| formula | space group | case | functional | remark | result |
|---|---|---|---|---|---|
| CuGaS₂ (110) (I4̄2d)/ZrO₂ (110) (Fm3̄m) | - | - | r2SCAN+rVV10 | - | work of separation 1.39 J/m²; shortest distance across 1.87 Å; interface dipole 2.28 eV |
| NbSe₂ (0001) (P6₃/mmc)/CuSbS₂ (001) (Pnma) interface | - | - | r2SCAN+rVV10 with HSE06 band edges | this method failed a lab check: a barrier's change between two metals on one substrate | electron barrier 0.950 eV; hole barrier 0.689 eV |
| P-3m1 Hf2N2S(0001) on R-3m NaInSe2(01-12) | - | - | r2SCAN+rVV10 | - | work of separation 0.314 J/m²; shortest distance across 2.54 Å; interface dipole 0.343 eV |
| Ni (001) in contact with ZnTiO₃ (101̄4) | - | - | r2SCAN+rVV10 | this method failed a lab check: a work of adhesion's change between two substrates | work of separation 1.86 J/m²; work of adhesion (at most twice the metal's surface energy) 1.86 J/m²; contact angle 111 degrees |
| In (110) (I4/mmm)/Tm (101̄1) (P6₃/mmc), lattice match 3 | - | - | r2SCAN+rVV10 | - | work of separation 2.51 J/m²; shortest distance across 3.20 Å; contact potential 0.789 eV |
| Ag₂GaAlTe₄ (silver gallium aluminum telluride) | I4̄ | (121) slab | r²SCAN | - | surface energy 0.40 J/m2 |
| PdAs₂ (100) (Pa3̄)/YCuO₂ (112̄2) (P6₃/mmc) interface | - | - | r2SCAN+rVV10 with HSE06 band edges | this method failed a lab check: a barrier's change between two metals on one substrate | electron barrier 2.53 eV; hole barrier 1.40 eV |
| Y₂C (0001) (R3̄m)/BiOF (001) (P4/nmm), lattice match 2 | - | - | r2SCAN+rVV10 | - | shortest distance across 2.30 Å; interface dipole -0.299 eV |
| LaNi₂ (110) (Fd3̄m)/NaInSe₂ (011̄2) (R3̄m) | - | - | r2SCAN+rVV10 | this method failed a lab check: work of separation | work of separation 1.96 J/m² |
| interface of GaP₀.₁₂₅Sb₀.₈₇₅ with Cd₀.₆₂₅Mg₀.₃₇₅Se on a (110) GaSb substrate | - | - | HSE06 + SOC | this method failed a lab check: barrier for electrons | electron barrier from the first layer into the second -0.203 eV |
| monolayer MoSSe (S side down) on Co(0001) | - | - | r2SCAN+rVV10 | - | unrelaxed work of separation 1.29 J/m²; spacing 2.15 Å; work function of the contact 5.13 eV; change of vacuum level on adding the sheet -0.904 eV |
| Ba4Y3F17 | P1 | - | r²SCAN | - | shear modulus 35 GPa; Young's modulus 93 GPa |
| interface of InP with In₀.₈₇₅Ga₀.₁₂₅As on a (001) InP substrate | - | - | HSE06 + SOC | - | electron barrier from the first layer into the second -0.461 eV; hole barrier from the first layer into the second -0.553 eV; calculated first layer's gap 1.38 eV; calculated second layer's gap 0.369 eV |
| NaF (100) (Fm3̄m)/MgS (100) (Fm3̄m) | - | - | r2SCAN+rVV10 | - | work of separation 0.318 J/m²; shortest distance across 2.08 Å; interface dipole -2.17 eV |
| LaCuO₂ (011̄2) (R3̄m)/InN (112̄0) (P6₃mc) | - | - | r2SCAN+rVV10 | - | work of separation 1.05 J/m²; shortest distance across 2.19 Å; interface dipole -1.03 eV |
| P-1 Mg2V2O7(001) on C2/m Zn2V2O7(110) | - | - | r2SCAN+rVV10 with HSE06 band edges | - | valence offset (film less substrate) -0.121 eV; conduction offset (film less substrate) 0.650 eV |